compound, theory, remark, log10 of the forward rate constant in s⁻¹ (200 °C), log10 of the forward rate constant in s⁻¹ (300 °C), log10 of the forward rate constant in s⁻¹ (400 °C), "log10 of the backward rate constant in s⁻¹ (300 °C, per site at unit coverages)"
surface reaction cyclo[CH(O)CHCHCHCH](ads) → cyclo[CCHCH(O)CHCH](ads) + H(ads) on Ru(10-11), harmonic transition-state theory on RPBE//rev-vdW-DF2, -, 8.2, 9.1, 9.7, 7.4
MoH(CO)2* dissociation to Mo(CO)2* + H* at the (110) surface of molybdenum, harmonic transition-state theory on optB88-vdW//rev-vdW-DF2, the same calculation in rev-vdW-DF2 missed its lab check on barriers, 11.0, 11.4, 11.7, 11.7